Q: What does HSE06 give for a substitutional C atom adjacent to a substitutional Pt atom in Si (charge -1, spin 1/2, about Cs symmetry, nucleus: Si with 4 Si at 2.35 to 2.39 Å, 5.44 Å from the atom with the most spin) (remark: the isotropic part lacks core polarization)?
A: The ²⁹Si principal hyperfine coupling constant (smallest in magnitude) is -31.4 MHz, the median-magnitude eigenvalue of A(²⁹Si) is -31.5 MHz and the ²⁹Si principal hyperfine coupling constant of largest magnitude is -37.8 MHz.

Q: What does HSE06 give for Al on Si's site in 4H-SiC (space group P63mc) (4H polytype, charge 0, spin 1/2, on the hexagonal site of Si, about C1 symmetry, nucleus: Si with 4 C at 1.86 to 1.90 Å, 1.86 Å from the atom with the most spin) (remark: the cell is far too small for this state; sensitive to the k-mesh; rough, as it's sensitive to the k-mesh; the isotropic part lacks core polarization)?
A: The ²⁹Si principal hyperfine coupling constant (smallest in magnitude) is 12.0 MHz, the median-magnitude eigenvalue of A(²⁹Si) is 16.5 MHz and the ²⁹Si principal hyperfine coupling constant of largest magnitude is 17.1 MHz.

Task: estimate the HSE06 result for a N vacancy defect adjacent to interstitial H in β-Si3N4 (charge +1, spin 1/2, on the N site with 3 Si at a mean 1.73 Å, about Cs symmetry, nucleus: Si with 3 N at 1.69 to 1.71 Å, 3.1 Å from the atom with the most spin) (remark: this charge is never the stable one; the isotropic part lacks core polarization).
Answer: ²⁹Si principal hyperfine coupling constant (smallest in magnitude) -194 MHz, median-magnitude eigenvalue of A(²⁹Si) -196 MHz and ²⁹Si principal hyperfine coupling constant of largest magnitude -253 MHz